DFT results

Task: estimate the HSE06 hybrid DFT result for CaZn2As2 [P-3m1].
Answer: calculated E_gap 1.23 eV

Q: What does r2SCANh give for Ca2BaN2 [P-3m1]?
A: The calculated smallest direct gap is 2.01 eV, the mass per unit volume is 4.09 g/cm³ and the energy relative to competing phases is 74 meV atom⁻¹.

Task: estimate the DD-r2SCANH result for KB2H7 [C2].
Answer: DD-r²SCANH direct–fundamental gap difference Eg,dir − Eg 0.00 eV

Task: estimate the r2SCAN+U result for FeCa2O4 [I4/mmm].
Answer: calculated E_gap 0.00 eV

Q: What does r2SCAN+U give for VW3O6 [Pc]?
A: The mass per unit volume is 10.15 g/cm³ and the energy relative to competing phases is 212 meV atom⁻¹.

Q: What does r2SCAN meta-GGA give for IrNi3GdB [C222]?
A: The formation enthalpy is -0.52 eV atom⁻¹.

Task: estimate the r2SCAN+U result for CsCoO2 [Ima2].
Answer: calculated E_gap 1.48 eV

Task: estimate the the learned potential PET-MAD, at its own relaxed structure and not DFT's result for Th3SbN3I3 [R3m].
Answer: mean atomic volume of the MLFF-optimized structure 28.38 Å3/atom, MLIP formation energy (MLIP-relaxed structures) -1.749 eV atom⁻¹ and formation energy with respect to competing phases, with relaxations and energies from the same ML interatomic potential 51 meV atom⁻¹

Task: estimate the DFT (PBE) result for Pb3I5Br [P-1].
Answer: formation enthalpy -0.70 eV atom⁻¹

Task: estimate the r2SCAN+rVV10 result for TaReTe4 [Pmma].
Answer: formation enthalpy -0.25 eV atom⁻¹

Q: What does HSE06 hybrid DFT give for Cs2NiSbAs [Ama2]?
A: The calculated E_gap is 1.51 eV.

Task: estimate the HSE06 hybrid DFT result for BeBa2F6 [C2/c].
Answer: calculated smallest direct gap 9.38 eV

Q: What does G₀W₀@r2SCAN (with r2SCAN's spin-orbit coupling added) give for P2TeO7 [P1]?
A: The calculated lowest direct G₀W₀ quasiparticle gap including SOC is 6.32 eV and the calculated ΔEg (direct minus fundamental, SOC-corrected G0W0) is 0.14 eV.

Task: estimate the r2SCAN meta-GGA result for MgLi2F4 [Imma].
Answer: net magnetization 0.00 μB per atom

Task: estimate the derived from the RPA on formation and cohesion (on PBEsol's orbitals) result for Li2Ca5B2N6 [P2/m].
Answer: RPA formation energy per N atom -2.47 eV

Task: estimate the r2SCAN+U result for Co4Cs3O8 [P1].
Answer: max. atomic moment 2.88 μ_B, saturation magnetisation μ_0M_s 0.04 T and energy of the lowest non-ferromagnetic order relative to the ferromagnetic state -343 meV per magnetic atom

Task: estimate the DFT (PBE) result for Cs2NaGaSb2 [Ibam].
Answer: V/N 38.8 Å3/atom

Q: What does r2SCAN meta-GGA give for AlNaCs2F6 [Fm-3m]?
A: The modulus of rigidity is 18 GPa and the elastic modulus is 48 GPa.

Task: estimate the r2SCAN meta-GGA result for OsRuNa2O6 [R-3].
Answer: max. atomic moment 1.15 μ_B and saturation magnetisation μ_0M_s 0.00 T

Q: What does r2SCAN+rVV10 give for V2Ni5O8F4 [P-1]?
A: The formation enthalpy is -2.07 eV atom⁻¹.

Q: What does r2SCAN+rVV10 give for RbFe2P2 [I4/mmm]?
A: The net magnetization is 0.00 μB per atom.

Q: What does r2SCAN+U give for CrNiLiF6 [P4_2nm]?
A: The net magnetization is 0.11 μB per atom.

Q: What does DFT (PBE) give for PdCrAs [P-62m]?
A: The mass per unit volume is 8.22 g/cm³, the energy relative to competing phases is 63 meV atom⁻¹, the energy of cohesion is 3.79 eV atom⁻¹ and the density of states at the Fermi level is 0.21 per eV per atom.

Task: estimate the r2SCAN+rVV10 result for VCrO4 [Cc].
Answer: mass per unit volume 4.71 g/cm³, energy relative to competing phases 20 meV atom⁻¹ and energy of cohesion 5.86 eV atom⁻¹